Crystal	Symmetry	System	Theory	Remark	Result
gas-phase ion-pair formation e⁻ + Sb(OEt)2 → Sb(OEt)⁻ + OEt⁺ (rearranged) + e⁻	-	-	B2GP-PLYP-D3(BJ)//ωB97X-D3(BJ)	not checked against measurements	minimum energy thermochemically required for the reaction at 0 K 8.07 eV
amorphous In-Ga-Zn oxide (In:Ga:Zn = 10:1:1)	-	H atom (neighbours In at 1.90 Å (which has 5 O), In at 2.25 Å (4 O); nearest O at 2.71 and 2.80 Å) at an O vacancy holding one H (charge +1; as H on metal; the missing O was bonded to 3 In; nearest metals In at 2.1 Å, In at 2.3 Å, In at 2.4 Å, In at 2.9 Å and Zn at 3.2 Å)	DFT (r2SCAN)	such values missed their lab check, which had only other elements; a learned potential made the glass	²H NMR quadrupolar coupling parameter C_Q 0.033 MHz; η (EFG) 0.62
3-layer WSe₂ with AbA BcB CbC stacking	-	sites lettered from the bottom, anions in capitals	rev-vdW-DF2	not checked against measurements	average electrostatic potential at the atoms of layer 2 relative to those of layer 1 (layers numbered from the bottom) -42.0 mV; average electrostatic potential at the atoms of layer 3 relative to those of layer 2 (layers numbered from the bottom) -10.8 mV
gas-phase dissociative electron attachment e⁻ + Ta(NEtMe)2 → Ta(NEtMe)⁻ + NEtMe	-	-	PBE0-D3(BJ)//ωB97X-D3(BJ)	not checked against measurements	minimum energy thermochemically required for the reaction at 0 K 3.62 eV
MoSi₂	I4/mmm	W-on-Mo substitution (WMo)	DFT (r2SCAN)	not checked against measurements; may not be converged with the cell's size	dissolution energy of W with elemental bulk W and Mo as reference states 0.47 eV
SiF₂ adsorbed on the Ni/Si termination of NiSi(111)	-	-	optB88-vdW//rev-vdW-DF2	the same calculation in rev-vdW-DF2 missed its lab check on binding energies; some starts fell apart, so it may be short-lived	Gibbs adsorption energy within the harmonic approximation at 200 °C and 10 Pa -0.78 eV; Gibbs adsorption energy within the harmonic approximation at 300 °C and 10 Pa -0.52 eV; Gibbs adsorption energy within the harmonic approximation at 400 °C and 10 Pa -0.27 eV
gaseous In(allyl)2	-	name: bis(allyl)indium	B2GP-PLYP-D3(BJ)//ωB97X-D3(BJ)	not checked against measurements	IP_vert 6.47 eV; adiabatic ionisation energy 5.97 eV; electron affinity (vertical) 1.43 eV; adiabatic electron affinity (AEA) 1.88 eV; vertical detachment energy of the anion 2.07 eV
CsCl-type LiAg	Pm-3m	averaged over orientations, single crystal with fully diffuse surfaces	r2SCAN with spin–orbit coupling + a Boltzmann size-effect model	not checked against measurements; its bulk resistivity comes from a calculation that missed its lab check	295 K resistivity of a square nanowire, 5 nm × 5 nm cross-section 28.0 μΩ-cm; 295 K resistivity of a square nanowire, 10 nm × 10 nm cross-section 17.9 μΩ-cm; 295 K resistivity of a square nanowire, 20 nm × 20 nm cross-section 12.7 μΩ-cm; 295 K resistivity of a square nanowire, 50 nm × 50 nm cross-section 9.61 μΩ-cm
elementary step CHNH₂* → CHNH* + H* at the Al/Rh-terminated (110) surface of RhAl	-	-	harmonic transition-state theory on RPBE//rev-vdW-DF2	-	log10 of the forward rate coefficient in s⁻¹ at 200 °C 5.8; log10 of the forward rate coefficient in s⁻¹ at 300 °C 7.1; log10 of the forward rate coefficient in s⁻¹ at 400 °C 8.0; log10 of the reverse rate coefficient in s⁻¹ per surface site at 300 °C, for unit coverages of the reacting species 5.5
oxygen vacancy near the a-SiO₂/a-InGaZnO₄ interface (model 2)	-	2.3 Å into the amorphous InGaZnO4 from interface 1, at a site bonded to 1 Ga + 1 In + 1 Zn	DFT (r2SCAN)	one site in one model; one charge is only metastable; the defect moves or rebonds away from this site; not converged with the cell's size; an unsure charge correction; a lower structure may be missing; the same calculation in HSE06 missed its lab check	(+2/+1) charge transition level above the VBM of amorphous InGaZnO₄ 3.45 eV
an adlayer of iPr-amd on Co/Si-terminated CoSi(100)	-	1.56 nm² cell, iPr-amd: N,N'-diisopropylacetamidinate	rev-vdW-DF2	not checked against measurements	coverage-dependent average formation energy per adsorbate, θ = 0.6 nm⁻², relative to CH₄, NH₃ and H₂ in the gas phase 4.66 eV; coverage-dependent average formation energy per adsorbate, θ = 1.3 nm⁻², relative to CH₄, NH₃ and H₂ in the gas phase 4.65 eV; coverage-dependent average formation energy per adsorbate, θ = 1.9 nm⁻², relative to CH₄, NH₃ and H₂ in the gas phase 5.00 eV
the gas-phase dissociative ionization e⁻ + IrCl(CO)3 → IrCl(CO)2 + CO⁺ + 2 e⁻	-	-	PBE0-D3(BJ)//ωB97X-D3(BJ)	not checked against measurements	minimum energy thermochemically required for the reaction at 0 K 15.54 eV
a-Ga-Zn-O (cation ratio Ga:Zn = 1:1)	-	O atom (bonded to 2 Ga and 1 Zn; 2.61 Å from the defect) at interstitial H (charge -1; as H on metal; nearest metals Zn at 1.6 Å, Ga at 2.6 Å, Zn at 2.6 Å, Zn at 3.0 Å and Ga at 3.1 Å)	HSE06 on r2SCAN geometries	such values missed their lab check; a learned potential made the glass; usually not the lowest form at this charge	electric quadrupole coupling constant C_Q of the O-17 nucleus -5.33 MHz
gaseous WBr4⁻	-	quartet, anion of: tungsten tetrabromide	PBE0-D3(BJ)//ωB97X-D3(BJ)	the doublet is spin-contaminated, so the true gap may differ much	doublet-state electronic energy with respect to the quartet state 0.42 eV
unsupported 8-cation-layer (011) slab cleaved from ferroelectric o-Hf₀.₅Zr₀.₅O₂ (Pca21)	-	polar axis c, Hf and Zr in alternate planes, 1×2 cell, with 3 × (OH⁻ added on the positive face and H⁺ added on the negative face) per 75 Å² cell	LDA on r2SCAN+rVV10 geometries	not checked against measurements; it may have no barrier to the lower form; sensitive to the arrangement of H; only metastable	vacuum level on the side the polarization points toward minus that on the opposite side 0.03 eV
otherwise H-terminated Si(001)-(2×1)	-	reaction BCl3(g) → BCl2* + Cl* (dissociative adsorption; BCl2 goes to the Ge atom and Cl to the Si atom) at the two atoms of one dimer (bare Si and bare Ge), 2.36 nm² cell	r2SCAN+rVV10	-	change in the pre-reaction adsorption energy on including ZPE 0.01 eV; ZPE correction to the reaction energy, separated reactants → product 0.03 eV
an O vacancy with added S near the interface of amorphous Al2O3 on amorphous InGaZnO4	-	0.4 Å into the amorphous Al2O3 from interface 2	hybrid DFT (HSE06)	one site in one model	total spin moment in charge state +2 0.00 Bohr magnetons; S–O bond length, the shortest bond of the S atom, in charge state +2 1.714 Å; partial charge of the sulfur atom from intrinsic atomic orbitals, charge state +2 0.15 e
the gas-phase abstraction Pt(MeCp)(CH3)3 + OH → Pt(MeCp)(CH2)(CH3)2 + H2O	-	-	r2SCAN-D4//ωB97X-D3(BJ)	the same calculation in ωB97M-V missed its lab check on transition metals' reaction enthalpies	enthalpy of reaction at 298 K -83.6 kJ/mol
IrO₂	P4₂/mnm	migration of the F interstitial, at the highest saddle for diffusion in three dimensions, F next to 2 Ir and 4 O, host O displaced off the lattice sites	DFT (r2SCAN)	rough, from a coarse k-mesh	relaxation volume 9.2 Å3
CsCl-type RuSi(110) with 15.6 O atoms/nm², randomly deposited and annealed	-	mean of 2 samples, 96 Å² surface cell	r2SCAN + Boltzmann transport	this method missed its lab check on pure metals; a wider cell would probably scatter more	diffuse scattering fraction 1 - p (0 for specular scattering) 0.641; excess resistivity × film thickness per surface, thick-film limit, mean over current directions 21.03 μΩ cm nm; surface-scattering contribution to the resistivity–thickness product per surface, thick-film limit, current along [001] 18.67 μΩ cm nm; surface-scattering contribution to the resistivity–thickness product per surface, thick-film limit, current along [11̄0] 23.48 μΩ cm nm
Ru(cyclo[CCHCHCHCHCH])(tmm) adsorbed on Ru(0001)	-	tmm: trimethylenemethane	r2SCAN+rVV10//rev-vdW-DF2	the same calculation in rev-vdW-DF2 missed its lab check	formation energy (reference species: Ru(s), CH₄(g), H₂(g)) 8.70 eV
Nb₃I₈	R3̄m	-	optB88-vdW//rev-vdW-DF2	not checked against measurements; open d shells are described poorly without a U	ΔHf(298 K) from Nb(s) and I2(g, 1 bar), harmonic approximation -0.878 eV atom⁻¹
CsCl-type LuHg	Pm-3m	r2SCAN structure	HSE06 + Boltzmann transport with a constant mean free path	not checked against measurements	transverse ordinary magnetoresistance Δρ/ρ0 (three-axis mean, B × mean free path = 100 T·nm) 1.1 %; transverse ordinary magnetoresistance Δρ/ρ0 (three-axis mean, B × mean free path = 1000 T·nm) 24 %; longitudinal orbital MR ratio [ρ(B) − ρ(0)]/ρ(0) at Bℓ = 100 T nm, three-axis mean 0.18 %; longitudinal orbital MR ratio [ρ(B) − ρ(0)]/ρ(0) at Bℓ = 1000 T nm, three-axis mean 3.4 %
dissociative attachment process e + BiF₂ → F + BiF⁻ in the gas phase	-	-	ωB97M-V//ωB97X-D3(BJ)	not checked against measurements	minimum energy thermochemically required for the reaction at 0 K 2.34 eV
W(110) (clean surface)	-	reaction HfCp(NMe2)3 → Hf(C5H5)(NMe2)2* + NMe2* (HfCp(NMe2)3 = (cyclopentadienyl)tris(dimethylamido)hafnium) at a full inhibitor layer of butylamine (bound by BuNH2 → C4H10N* + ½ H2; 6.1 per nm²), 1.48 nm² cell	optB88-vdW//r2SCAN+rVV10	not checked against measurements; a surface atom is drawn up, over an unknown barrier; from a constrained structure, not a true saddle	transition-state energy relative to the separated reactants 9.94 eV; activation barrier relative to the adsorbed state 10.75 eV; TS energy on the inhibited surface relative to that on the uninhibited surface, each at its best site 12.18 eV
hydroxylated monoclinic HfO2(-111), with 2.3 terminal OH and 2.3 bridging OH per nm²	-	intact adsorbed Si2Cl6, coverage 0.76 per nm²	r2SCAN on r2SCAN+rVV10 geometries	partly dissociated, with a bond stretched by over 18%; at best metastable, as a reacted form is lower	adsorption-induced vacuum level shift ΔE_vac (relative to the surface without adsorbate) 0.75 eV
an isolated pair of neutral O and Mn atoms	-	lowest electronic state found, head-on collision, by centre-of-mass energy	scalar-relativistic PBE0	not checked against measurements	distance of closest approach at 1 eV 1.259 Å; distance of closest approach at 3 eV 1.214 Å; distance of closest approach at 10 eV 1.100 Å; distance of closest approach at 30 eV 0.929 Å; distance of closest approach at 100 eV 0.721 Å; distance of closest approach at 300 eV 0.550 Å
TiN(111), with a full layer of O in the places of the next N, and H on one O in three	-	tetrakis(dimethylamido)molybdenum adsorbed, 0.93 nm² cell	transition-state theory on rev-vdW-DF2//r2SCAN+rVV10	not checked against measurements; a lower, reacted state exists	Arrhenius activation energy of molecular desorption at 250 °C 0.93 eV; log10 of the rate coefficient for molecular desorption in s⁻¹ at 150 °C 6.9; log10 of the rate coefficient for molecular desorption in s⁻¹ at 250 °C 9.0; log10 of the rate coefficient for molecular desorption in s⁻¹ at 350 °C 10.4; log10 of the rate coefficient for molecular desorption in s⁻¹ at 450 °C 11.4
Nb⁻ formation from gaseous Nb(OH) by electron attachment with loss of neutral OH	-	-	r2SCAN-D4//ωB97X-D3(BJ)	not checked against measurements; an atom's spin-orbit lowering may be too small	minimum energy thermochemically required for the reaction at 0 K 4.18 eV
wurtzite GaN with Lu on 16.7% of the cation sites	-	(0001) film at -3% biaxial strain, one quasi-random Ga40Lu8N48 cell	DFT-LDA	the same calculation in r2SCAN+rVV10 missed its lab check	optical dielectric constant normal to the c-axis 5.88; high-frequency dielectric constant parallel to the c axis 6.17
Ti-doped β-Ga₂O₃ (C2/m, 8.33% of Ga sites substituted, 3.2×10²¹ cm⁻³)	-	periodic array of neutral dopants, site beside 6 O, at the undoped r2SCAN lattice, no spin-orbit coupling	DFT (r2SCAN)	the same calculation in HSE06 missed its lab check; dopant states pin the Fermi level, so the carrier count is an estimate	m_opt,a of the pristine host under rigid-band electron doping to the same carrier concentration 0.302 m_e; electron optical effective mass along b from the rigid bands of the pristine host at equal carrier density 0.302 m_e; m*_opt ⊥ ab (rigid-band model of the undoped host at the same electron density) 0.291 m_e
LuAlSi	Cmcm	r2SCAN structure, axes a < c < b	DFT (r2SCAN)	-	ballistic-limit conductance per cross-sectional area, current crossing the (111) plane 0.456 ×10¹⁵ S/m²